Computed values

crystal  system  theory  remark  result
AlAs  silicon at the aluminum position paired with beryllium at the aluminum position, charge 0, Cs symmetry, local vibrational mode: the 2nd highest of 3  PBEsol at r2SCAN's lattice  -  harmonic wavenumber (64-site cell, one k-point) 474 cm-1
hydroxylated α-cristobalite SiO₂(101) (single silanols, 4.9 OH/nm²)  band of the O-H stretch of OH bonded to Si (one mode per cell) at the reacting site before the step Y-O-H* + HfCl4 → Y-O-HfCl3* + HCl (earlier: YCp3 binds at O-H and loses Cp as CpH, then H2O replaces the grafted group's Cp with OH, releasing CpH (twice)), 1.6 nm² cell  rev-vdW-DF2  such values missed their lab check in r2SCAN+rVV10; one OH had gained or lost an atom beforehand, which the equation doesn't show  harmonic wavenumber 3649 cm-1